Calculated properties

## Ca4BiTeSBr in I-4m2
HSE06 results
remark: doubtful: it includes the strain energy of another functional's geometry
ΔE_mix vs. I4/mmm Ca4BiTe2Br and I4/mmm Ca4BiS2Br: 2.086 meV/atom